[r2SCAN] IrMgSc2 [P4/mmm], (110) surface, 17.6 Å thick: mean distance to the closest neighbouring atom = 2.798 angstrom, slab thickness between the outermost nuclei = 15.99 angstrom, shortest interatomic distance = 2.600 angstrom
[HSE06] pyroxene-type BiGaO3, (001) surface, 19.8 Å thick: mean distance to the closest neighbouring atom = 1.901 angstrom, slab thickness between the outermost nuclei = 17.76 angstrom, shortest interatomic distance = 1.736 angstrom
[r2SCAN] gallium tantalate [Pna2_1], (100) surface, 8.4 Å thick: mean distance to the closest neighbouring atom = 1.885 angstrom, slab thickness between the outermost nuclei = 7.613 angstrom, shortest interatomic distance = 1.829 angstrom
[r2SCAN] In5N2PAs2 [R3m], (11-20) surface, 5.9 Å film: mean distance to the closest neighbouring atom = 2.349 angstrom, slab thickness between the outermost nuclei = 4.986 angstrom, shortest interatomic distance = 2.078 angstrom
[r2SCAN] MgAg4Al2 [R-3m], (0001) surface, 20.8 Å film: mean distance to the closest neighbouring atom = 2.639 angstrom, slab thickness between the outermost nuclei = 19.21 angstrom, shortest interatomic distance = 2.624 angstrom
[r2SCAN] CuSb2Yb [P4/nmm], (100) surface, 12.9 Å thick: mean distance to the closest neighbouring atom = 2.769 angstrom, slab thickness between the outermost nuclei = 11.43 angstrom, shortest interatomic distance = 2.502 angstrom
[r2SCAN] Pt3B2 [R-3c], (10-10) surface, 3.4 Å film: mean distance to the closest neighbouring atom = 2.054 angstrom, slab thickness between the outermost nuclei = 2.605 angstrom, shortest interatomic distance = 2.035 angstrom
[HSE06] anticotunnite lithium sulfide, (010) surface, 9.4 Å thick: mean distance to the closest neighbouring atom = 2.352 angstrom, slab thickness between the outermost nuclei = 8.011 angstrom, shortest interatomic distance = 2.304 angstrom